Simulation summary

1. MgRe2N4 [Pnnm]: r2SCAN meta-GGA mass density 10.05 g/cm3, E_coh 5.68 eV/atom
2. Pb6Y2HfSn2Te13 [P-1]: r2SCAN meta-GGA high-frequency dielectric constant ε_∞ (r2SCAN) 15.26